DFT results

Calculations on a substitutional molybdenum impurity at the chromium site (3-fold site) in Cr23C6 [Fm-3m] (on 1 of 23 sublattice sites) with GGA-PBEsol yield a substitution energy of 0.80 eV.
Calculations on Mn2Pt6Ni [Fmmm] with GGA-PBEsol (remark: not the ground state) yield a density of states within about 0.4 eV of the Fermi energy of 0.956 states/eV per atom, a spin polarization near the Fermi level of 35.76 % and a maximum local spin moment of 3.355 Bohr magnetons.
Calculations on Sr2ZrSnO6 [P21/c] with GGA-PBEsol (remark: without LO-TO splitting) yield a highest-frequency Γ mode without LO–TO splitting of 756 cm⁻¹.
Calculations on a (110) film of ErPd2Sn (about 9 Å thick, with Y for the outermost Er) with r²SCAN (remark: doubtful) yield a net spin moment of 0.36 μB per atom.
Calculations on a substitutional gadolinium impurity at the yttrium site in A-type yttrium(III) oxide (on 1 of 18 sublattice sites) with HSE yield a calculated widest DOS gap near the Fermi level EF of 5.751 eV, a calculated HOMO-LUMO gap of 5.751 eV, a total magnetization of the cell of 7 Bohr magnetons and a maximum local spin moment of 6.910 Bohr magnetons. When undoped Y2O3 (cubic, Ia-3) is measured, the band gap is 5.6 eV.
With GGA-PBEsol, we obtain for CoAgSb2 [P-3m1] a density of states within about 0.4 eV of the Fermi energy of 0.650 states/eV per atom.
With GGA-PBEsol, we obtain for Mn substituting for Sn in Sr2SnO4 [P42/ncm] (1 in 4) an a-axis lattice constant of 5.600 angstrom, a c of 12.64 angstrom, a ⟨dNN⟩ (dopant site, 6-fold coordination) of 1.910 angstrom and a lattice volume change on a per-atom basis of -4.261 %.
With HISS+SOC, we obtain for a 2D slab of ZrSn2S6 [P-31m] (3-layer) an ionization energy of 7.86 eV.